DFT results

Task: estimate the rev-vdW-DF2 result for an ordered monolayer of the amine C4H11N (R-NH2 → RNH2*, R = butyl) on bare CoSi2(111), ending in a Si-Co-Si trilayer (5.47 molecules per nm², 2 per cell) (remark: this kind of calculation missed its lab check; such changes were mostly too negative; not every molecule is bonded to the surface).
Answer: change in work function after coating (Δφ) -2.73 eV

Task: estimate the rev-vdW-DF2 result for an ordered monolayer of the phosphonic acid C6H2F5O3P (R-PO(OH)2 → RPO3H* + ½ H2, R = pentafluorophenyl) on clean TiN(100) (grafting density 3.74 molecules/nm², 2 per simulation cell) (remark: this kind of calculation missed its lab check; such changes were mostly too negative).
Answer: change in work function after coating (Δφ) 1.73 eV

Task: estimate the BEEF-vdW on rev-vdW-DF2 geometries result for an ordered monolayer of the alkyne C10H18 (R-C≡CH → RCC* + ½ H2, R = octyl) on clean NiAl(110) (grafting density 3.46 molecules/nm², 2 per simulation cell) (remark: this kind of calculation missed its lab check; such changes were mostly too negative).
Answer: change in work function after coating (Δφ) -1.33 eV

Q: What does rev-vdW-DF2 give for an ordered monolayer of the carboxylic acid C13H23F3O2 (R-COOH → RCOO* + H*, R = 12,12,12-trifluorododecyl, H* on a surface anion) on pristine m-HfO2(001) (grafting density 3.79 molecules/nm², 1 per simulation cell) (remark: this kind of calculation missed its lab check; such changes were mostly too negative; the surface may rebuild to a lower form; includes a rearrangement of the surface)?
A: The work function change upon coating (vacuum level shift, no band bending) is -0.74 eV.

Task: estimate the BEEF-vdW on rev-vdW-DF2 geometries result for an ordered monolayer of the phosphonic acid C10H6F17O3P (R-PO(OH)2 → RPO3H* + H*, R = 1H,1H,2H,2H-perfluorodecyl, H* on a surface anion) on clean GaN(10-10) (grafting density 2.43 molecules/nm², 2 per simulation cell) (remark: this kind of calculation missed its lab check; such changes were mostly too negative; protons moved, so the layer isn't quite the equation's product).
Answer: work function change upon coating (vacuum level shift, no band bending) 1.43 eV

Q: What does r2SCAN+rVV10 on rev-vdW-DF2 geometries give for an ordered monolayer of the amine C4H11N (R-NH2 → RNH2*, R = butyl) on clean AlN(10-10) (grafting density 3.24 molecules/nm², 1 per simulation cell) (remark: this kind of calculation missed its lab check; such changes were mostly too negative; protons moved, so the layer isn't quite the equation's product)?
A: The work function change upon coating (vacuum level shift, no band bending) is -0.25 eV.

Q: What does r2SCAN+rVV10 on rev-vdW-DF2 geometries give for an ordered monolayer of the amine C10H6F17N (R-NH2 → RNH2*, R = 1H,1H,2H,2H-perfluorodecyl) on bare Ti(0001) (2.69 molecules per nm², 1 per cell) (remark: this kind of calculation missed its lab check; r2SCAN+rVV10's magnetism here may be an artefact; such changes were mostly too negative; without spin, though the layer may be magnetic)?
A: The change in work function after coating (Δφ) is -1.25 eV.

Task: estimate the BEEF-vdW on rev-vdW-DF2 geometries result for an ordered monolayer of the sulfonic acid C4H10O3S (R-SO3H → RSO3* + ½ H2, R = butyl) on pristine (100) facet of Cu (grafting density 4.51 molecules/nm², 2 per simulation cell) (remark: this kind of calculation missed its lab check; such changes were mostly too negative).
Answer: change in work function after coating (Δφ) -1.01 eV

Q: What does rev-vdW-DF2 give for an ordered monolayer of the phosphonic acid C2H7O3P (R-PO(OH)2 → RPO3H* + ½ H2, R = ethyl) on pristine (111) facet of Ag (grafting density 4.63 molecules/nm², 1 per simulation cell) (remark: this kind of calculation missed its lab check; such changes were mostly too negative)?
A: The change in work function after coating (Δφ) is -0.87 eV.

Q: What does optB88-vdW on rev-vdW-DF2 geometries give for an ordered monolayer of the phosphonic acid C10H6F17O3P (R-PO(OH)2 → RPO3H* + ½ H2, R = 1H,1H,2H,2H-perfluorodecyl) on pristine (111) facet of Ir (grafting density 2.62 molecules/nm², 1 per simulation cell) (remark: this kind of calculation missed its lab check; such changes were mostly too negative; noisy by about 0.05 eV)?
A: The change in work function after coating (Δφ) is -1.32 eV.

Task: estimate the BEEF-vdW on rev-vdW-DF2 geometries result for an ordered monolayer of the amine C12H27N (R-NH2 → RNH2*, R = dodecyl) on clean ZrN(100) (grafting density 3.82 molecules/nm², 2 per simulation cell) (remark: this kind of calculation missed its lab check; such changes were mostly too negative; its size may be too small, as electrons can leak through the layer).
Answer: change in work function after coating (Δφ) -0.73 eV

Task: estimate the BEEF-vdW on rev-vdW-DF2 geometries result for an ordered monolayer of the alcohol C12H26O (R-OH → RO* + ½ H2, R = dodecyl) on pristine (0001) facet of Co (grafting density 5.44 molecules/nm², 2 per simulation cell) (remark: this kind of calculation missed its lab check; such changes were mostly too negative).
Answer: change in work function after coating (Δφ) -1.93 eV